First-principles data

O vacancy near the nitrided SiO₂/4H-SiC interface (polar faces), 0.4 Å into the amorphous SiO2 from interface 1, the Si face, (0001), of 4H-SiC against nitrided SiO2, total charge 0, reaction: Si-Si + HF → Si-F + H-Si
functional: HSE
remark: one path at one site in one model; may include a change elsewhere in the stack; not checked against measurements
ΔE‡ (forward): 1.12 eV
ETS − EFS: 2.41 eV
reaction energy (negative = exothermic): -1.29 eV

MgO, Ge incorporated on the Mg sublattice (Ge_Mg), total magnetization (μB): 0 for q = +2, 1 for q = +1
functional: r²SCAN
remark: one charge is never the lowest (negative U)
generalised configuration coordinate offset ΔQ between the +2 and +1 charge states: 1.70 amu^½ Å
ΔR_max between charge states +2 and +1: 0.16 angstrom

abstraction reaction NH₂ + Pt(acac)2 → NH₃ + Pt(CH₃C(O)CHC(CH₂)O)(acac) (gas phase), acac: acetylacetonate
functional: ωB97X-D3(BJ)
entropy of the doublet transition state relative to the separated reactants at 298 K and 1 bar: -130.0 J/(mol K)
zero-point vibrational energy contribution to the enthalpy of activation from separated reactants along the doublet path: -1.8 kJ/mol

MoCl₄* + SiH₃* → MoCl₃* + SiH₃Cl* on Mo₅Si₃(110) (Si termination)
functional: harmonic transition-state theory on rev-vdW-DF2
remark: this method missed its lab check on barriers; a bond is so stretched that an adsorbate may be little more than its pieces; the barrier may be far too high, as the path may not begin at the reactant's lowest pose; the path may not begin at the reactant's pose
common logarithm of the rate constant of the forward reaction in s⁻¹ per site, at 200 °C and unit coverages: -1.2
common logarithm of the rate constant of the forward reaction in s⁻¹ per site, at 300 °C and unit coverages: 1.3
common logarithm of the rate constant of the forward reaction in s⁻¹ per site, at 400 °C and unit coverages: 3.1

a-InZnO (In:Zn = 1:2), O atom (bonded to 1 In and 3 Zn; 2.60 Å from the defect) at an O vacancy holding two H (charge 0; as two H on metals; the missing O was bonded to 1 In and 3 Zn; nearest metals Zn at 1.8 Å, In at 1.8 Å, Zn at 2.2 Å, Zn at 2.7 Å and In at 3.2 Å)
functional: HSE06 on r2SCAN geometries
remark: such values missed their lab check; a learned potential made the glass
C_Q (e²qQ/h) of ¹⁷O: 3.55 MHz

reaction NiCp(NO)(g) + 5 SiH2Cl2(g) → NiSi2(s) + CpH(g) + 3 SiCl2(g) + 4 HCl(g) + NH3(g) + H2O(g)
functional: CCSD(T) with measured sublimation enthalpies and rev-vdW-DF2's formation energy of the solid
ΔHr at 298 K: 3.05 eV

4H-CSi (P6₃mc), complex of Be incorporated on the Si sublattice and P incorporated on the Si sublattice (Be_Si–P_Si), 4H polytype, charge -1, on the Si site with 4 C at 1.88 to 1.89 Å and the Si site with 4 C at 1.89 to 1.90 Å, atom: C with 1 P at 1.76 Å, 2 Si at 1.87 Å and 1 Be at 1.97 Å, 1.8 Å from the defect
functional: HSE06 ΔSCF on r2SCAN geometries
remark: such values missed their lab check
C 1s core-level shift relative to the same site in the perfect crystal: -0.53 eV
C 1s binding energy minus its site-averaged value in the defect-free lattice: -0.55 eV

polar Pca2₁ phase of Hf₀.₅Zr₀.₅O₂ with 6.25 cat.% Er and compensating vacancies on 1.56% of O sites, (001) film, equibiaxial strain 0%, one SQS realization (Hf₁₅Zr₁₅Er₂O₆₃), lowest unconstrained path found for polarization switching in 32 f.u.
functional: r2SCAN+rVV10
remark: not checked against measurements; the path passes a structure below both polar states
switching barrier Eb: 33.8 meV per formula unit

a-GaZnO (Ga:Zn = 5:1), O atom (bonded to 2 Ga and 1 Zn; 3.43 Å from the defect) at an O vacancy holding two H (charge +2; as one H on metal and a hydroxyl; the missing O was bonded to 2 Ga and 1 Zn; nearest metals Ga at 1.8 Å, Ga at 2.1 Å, Zn at 2.5 Å, Ga at 2.9 Å and Ga at 3.1 Å)
functional: HSE06 on r2SCAN geometries
remark: such values missed their lab check; a learned potential made the glass
C_Q (e²qQ/h) of ¹⁷O: -5.74 MHz

monoclinic O₂Zr (P2₁/c), complex of N incorporated on the O sublattice and Y incorporated on the Zr sublattice (N_O–Y_Zr), net charge +4, oxygen site of coordination number 3, defect symmetry C1
functional: HSE06 at r2SCAN's lattice
remark: the structure may be metastable in r2SCAN
mean separation of the defect's nitrogen atom from 2 neighbouring oxygen atoms: 1.244 angstrom

a-InGaO (In:Ga = 3:1), In atom (bonded to 6 O; 3.83 Å from the defect) at an O vacancy (charge +2; the missing O was bonded to 2 In and 1 Ga; nearest metals Ga at 2.3 Å, In at 2.5 Å, In at 2.5 Å, Ga at 2.6 Å and In at 2.9 Å)
functional: r²SCAN
remark: such values missed their lab check, which had only other elements; a learned potential made the glass
¹¹⁵In C_Q: 73 MHz
asymmetry parameter of the nuclear quadrupole interaction: 0.67

hydroxylated monoclinic HfO₂(-111) surface (2.3 terminal OH/nm², 2.3 bridging OH/nm²), C atom (bonded to N and 3 C; one of 2 alike) of intact adsorbed W(NtBu)2(NMe2)2, 0.57 nm⁻² coverage
functional: r2SCAN ΔSCF on r2SCAN+rVV10 geometries
remark: its lab check passed, but had no case like this; at best metastable, as a reacted form is lower
binding energy Eb of the carbon 1s level with respect to the vacuum level of the surface without adsorbates (calibrated to one measured line): 291.09 eV